Simulation summary

| Crystal | Symmetry | Case | Method | Remark | Result |
|---|---|---|---|---|---|
| tetragonal magnesium fluoride (MgF₂) | I4₁/amd | at a temperature of 600 K | r2SCAN | - | cubic anharmonic force as a percentage of the harmonic force at classical thermal displacements 24; four-phonon percentage of the total scattering rate of heat-carrying phonons 18; percentage contribution of tunneling to thermal conductivity 10 |
| betaII-lithium manganese silicate | - | - | r²SCAN+U and HSE06 | - | high-frequency dielectric constant 2.84; phonon contribution to the static permittivity 3.56; refraction index 1.68; Δn 0.045; reflectivity below the band gap 0.065; electronic polarizability 7.60 Å³ per formula unit |
| trigonal barium nickel niobate (Ba₃NiNb₂O₉) | P-3m1 | - | r²SCAN+U and HSE06 | - | highest LO frequency of the IR-active modes 787 cm-1 |
| kesterite-type copper zinc silicon selenide | - | at a temperature of 600 K | r2SCAN | - | intragrain lattice thermal conductivity along a for a grain size of 100 nm 1.4 W/m·K; κ_L along b in a single 100 nm grain 1.4 W/m·K; single-grain lattice thermal conductivity κ_l (c axis, 100 nm grain) 1.3 W/m·K |
| cassiterite (tin dioxide) | - | - | r²SCAN + spin-orbit coupling | - | intrinsic Seebeck coefficient along the a axis at 900 K -782 μV K⁻¹; c-axis Seebeck coefficient α_c (undoped, T = 900 K) -871 μV K⁻¹ |
| ThTc2 | P63/mmc | - | r2SCAN | - | a-axis resistivity at room temperature 49 micro-ohm cm; c-axis resistivity at room temperature 130 micro-ohm cm |
| cubic ordered InSb₀.₂₅As₀.₇₅ | P-43m | - | r²SCAN+rVV10 | - | pressure coefficient of the highest-frequency mode 6.2 cm-1/GPa; mode Grüneisen parameter γ of the highest optical phonon 1.66; lowest Grüneisen parameter among modes from 50 cm-1 upward 0.97; elastic bulk modulus 56 GPa |
| cubic NbRhGe | F-43m | hole-type charge carriers | r²SCAN + spin-orbit coupling | The undoped crystal's own electrons and holes change the coefficient by 10 μV/K or more up to 10¹⁹ per cm³ at 900 K, and the second set's often at heavier doping and lower temperature too. Those values hang on the gap, and on giving electrons and holes the same relaxation time. HSE06 gives these bands a gap of 1.33 eV | maximum power factor divided by relaxation time at room temperature with a Seebeck coefficient magnitude of at least 100 μV/K 42 ×10¹⁰ W/(m K² s) |
| orthorhombic KFeCl₃ | Pnma | at a temperature of 300 K | r²SCAN+U | - | median mean free path Λ of thermal energy carriers 6.9 nm; median group speed of heat-conducting phonon modes 2.0 km s⁻¹; thermal-conductivity-weighted median phonon lifetime 3.3 ps |
| NaAg(NO2)2 | Fdd2 | - | HSE06 | - | high-frequency dielectric constant 2.58; refraction index 1.60; Δn 0.289; reflectivity below the band gap 0.054; electronic polarizability 9.02 Å³ per formula unit |
| rhombohedral BiCr₃(BO₃)₄ | R32 | - | r²SCAN+U and HSE06 | - | second-order elastic constant C11 378 GPa; second-order elastic constant C12 171 GPa; second-order elastic constant C13 119 GPa; second-order elastic constant C33 218 GPa; second-order elastic constant C44 72.8 GPa; second-order elastic constant C14 37.0 GPa |
| monoclinic Sr₅CaS₆ | C2/m | at a temperature of 600 K | r²SCAN+rVV10 | - | lattice thermal conductivity κ_L in the a direction 3.7 W/m·K; κ_ph ∥ b 3.6 W/m·K; c-axis lattice thermal conductivity 3.8 W/m·K |
| CaRh2O4 | Pnma | holes | r²SCAN + spin-orbit coupling | The undoped crystal's own electrons and holes change the coefficient by 10 μV/K or more up to 10¹⁹ per cm³ at 900 K, and the second set's often at heavier doping and lower temperature too. Those values, of which some even have their sign reversed, hang on the gap, and on giving electrons and holes the same relaxation time. r2SCAN usually makes a gap too narrow. HSE06 gives these bands a gap of 2.76 eV; The holes are so heavy that they may hop rather than move in bands, which the calculation assumes | Seebeck coefficient at 900 K and a carrier concentration of 1e+18 cm⁻³ -139 μV K⁻¹; Seebeck coefficient at 900 K and a carrier concentration of 1e+19 cm⁻³ 628 μV K⁻¹; Seebeck coefficient at 900 K and a carrier concentration of 1e+20 cm⁻³ 461 μV K⁻¹; Seebeck coefficient at 900 K and a carrier concentration of 1e+21 cm⁻³ 262 μV K⁻¹ |
| K4Na2SbAs | P-6m2 | at 300 K | r²SCAN+rVV10 | - | median mean free path Λ of thermal energy carriers 11 nm; median group speed of heat-conducting phonon modes 1.9 km s⁻¹; thermal-conductivity-weighted median phonon lifetime 5.1 ps |
| orthorhombic SrGeSe₂ | Pmc2₁ | - | r²SCAN and r²SCAN+rVV10 | signs depend on the cell's orientation | Pockels tensor component r51 4.92 pm/V; Pockels tensor component r33 4.08 pm/V; Pockels tensor component r13 1.84 pm/V; Pockels tensor component r42 0.73 pm/V; Pockels tensor component r23 -0.25 pm/V |
| anti-K2NiF4-type Ca₄P₂O | - | - | r2SCAN | - | a-axis CTE at room temperature 11.4 ppm/K; linear thermal expansion coefficient α_b at room temperature 11.4 ppm/K; lattice thermal expansion coefficient (1/c)(dc/dT) at room temperature 24.0 ppm/K |